DFT results

* Ac2GeBr2 [R-3m]: r2SCAN+rVV10 m_h* (ab plane) 0.74 m_e, hole eff. mass (c direction) 37 m_e
* SrScPuO6 [P-31c]: HSE computed bandgap energy 3.15 eV
* Ba2PtIrN2 [Pmmm]: r²SCAN N(E_F) with SOC 0.29 per eV per atom
* CaScZn10 [Pmmm]: r²SCAN average Bader volume of Ca 14.0 Å3, average Bader volume of Sc 13.1 Å3, average Bader volume of Zn 16.8 Å3